DFT results

* Eu2Co(SO4)2(TeO3)2 [P-1]: r2SCAN+U volume 14 Å3/atom
* IST [Immm]: r2SCAN+rVV10 volume 29 Å3/atom
* Ba3Gd4O9 [R32]: DFT-r2SCAN volume 18 Å3/atom
* Bi4Ta2O11 [P-1]: DFT-r2SCAN volume 15 Å3/atom
* LuNi0.5Co0.5O3 [Pnma], configurationally random alloy: r2SCAN+U volume 10 Å3/atom
* Y3Ga0.5Al0.5C [Pm-3m], configurationally random alloy: DFT-r2SCAN volume 23 Å3/atom
* Tl3Cr2O8 [R-3m]: r2SCAN+rVV10 volume 15 Å3/atom
* NH4NaSO4·2H2O [P212121]: r2SCAN+rVV10 volume 9 Å3/atom